Simulation summary

According to r²SCAN, interstitial hydrogen in amorphous indium hafnium zinc oxide (In:Hf:Zn = 3:1:2) (mean over sites, Fermi level at the conduction band minimum, against ½H2) (remark: a learned potential made the glass; not checked against measurements) has an E^f (q = +1) of -0.64 eV and an E<sub>f</sub> (q = -1, hydride only at q = -1) of 0.84 eV. According to optB88-vdW//rev-vdW-DF2, AlCl2 on Al/Cu-terminated θ-CuAl2(101) (remark: the same calculation in rev-vdW-DF2 missed its lab check) has a formation energy (reference species: Al(s), HCl(g), H<sub>2</sub>(g)) of -3.22 eV. At the HISS level, a Si vacancy near the interface of SiO2 on 4H-SiC(1-100) (5.5 Å into the 4H-SiC from interface 1, at a site bonded to 4 C, Fermi level at the VBM of 4H-SiC, against Si) (remark: one site in one model; not checked against measurements) shows a defect formation energy E<sub>f</sub> for q = -1 of 10.03 eV, a defect formation energy E<sub>f</sub> for q = -2 of 12.99 eV, a defect formation energy E<sub>f</sub> for q = -3 of 16.35 eV and a defect formation energy E<sub>f</sub> for q = -4 of 20.21 eV. At the HISS level, self-trapped holes (a peroxide at charge +2) in amorphous Ga-Zn oxide (Ga:Zn = 1:1) (on atoms within a few Å of an O site at the top of the valence band, originally bonded to Ga at 1.99 Å, Zn at 2.00 Å, Zn at 2.04 Å, Ga at 2.05 Å, Fermi level at the conduction band minimum, against the perfect film) (remark: a learned potential made the glass; not checked against measurements, and a related check on crystals missed; one site in one model) shows an E^f (q = +2) of 5.14 eV. According to rev-vdW-DF2, Ir(C2H4)2Cp adsorbed on Ir(211) (remark: this method missed its lab check; an adsorbate's ring lies on the surface, and has nearly left its metal; some starts fell apart, so it may be short-lived) has a formation energy (against Ir(C2H4)2Cp(g)) of -4.92 eV and a formation energy (reference species: Ir(s), CH<sub>4</sub>(g), H<sub>2</sub>(g)) of 5.87 eV. According to r²SCAN+rVV10//rev-vdW-DF2, the I-covered (6.0 atoms/nm²), Co/Si-terminated CoSi(100) surface with one H adatom added (1.17 nm² cell) (remark: the same calculation in rev-vdW-DF2 missed its lab check on clean surfaces; the slab's lower magnetic state isn't used) has a formation energy E<sub>f</sub> with respect to gaseous H<sub>2</sub> of -0.28 eV and a change in adsorption energy relative to the clean surface (positive = weaker binding) of 0.01 eV. At the rev-vdW-DF2 level, NH<sub>2</sub> adsorbed on ethylbenzene-precovered Ru(10-15) (1.8 PhEt/nm²) (1.69 nm² cell, PhEt: ethylbenzene) (remark: this method missed its lab check on clean surfaces) shows an E<sub>f</sub> (vs. NH<sub>3</sub>(g), H<sub>2</sub>(g)) of -1.07 eV. According to optB88-vdW//rev-vdW-DF2, HCOO adsorbed on Rh(111) precovered with 1.9 acac per nm² (1.57 nm² cell, acac: acetylacetonate) (remark: the same calculation in rev-vdW-DF2 missed its lab check on clean surfaces) has a ΔE<sub>f</sub> (vs. H<sub>2</sub>O(g), CH<sub>4</sub>(g), H<sub>2</sub>(g)) of 0.86 eV.